{"formula": "O(2×2)/Ru(0001) surface with hcp-site O at 1/4 ML coverage", "case": "surface Ru atom (bonded to 9 Ru, and to N of the adsorbate; 1.1 Å below the adsorbate-free surface's top heavy atom) beside intact adsorbed pyridine, adsorption density 0.99 nm⁻²", "xc": "PBEsol ΔSCF on r2SCAN+rVV10 geometries", "remark": "its lab check passed, but had no case like this", "core-level Ru 3d5/2 binding energy (from the Fermi level, calibrated to one measured line) [eV]": 279.74, "core-level Ru 3d5/2 binding-energy shift (relative to the substrate's own line) [eV]": -0.26}